DFT results

Compound, System, Theory, IAO partial charge of the central Ge [e], Intrinsic atomic orbital (IAO) charge of the departing germanium [e], Ge-O WBO (newly formed bond)
the intermediate in the aqueous cleavage of the Ge-Ge bond of GeH(GeH3)2-GeH3 (a cluster model of germanium) by OH⁻ with N(CH3)4⁺, "3 further explicit waters, etchant at 1 mol/L, its parts already together, direct path with no adduct; at this point: with the bond broken and a new group on the center", ωB97M-V/SMD//B3LYP-D4, 0.54, -0.40, 0.72